First-principles data

An In atom (neighbours O at 2.14, 2.14, 2.19, 2.31 and 2.38 Å; H at 1.81 Å; nearest metal Zn at 3.17 Å; 1.81 Å from the defect) at interstitial H (charge -1; as H on metal; nearest metals In at 1.8 Å, In at 2.0 Å, In at 3.3 Å, Zn at 3.4 Å and Ga at 3.4 Å) in low-density a-InGaZnO4 (ρ = 5.53 g/cm³) was studied in HSE06 ΔSCF on r²SCAN geometries (remark: not checked against measurements; a learned potential made the glass; usually not the lowest form at this charge; without the cell's charged background, about 0.2 eV higher per unit of positive charge), where its core-electron binding energy shift ΔCEBE of In 3d from the In mean in the defect-free film equals -0.14 eV.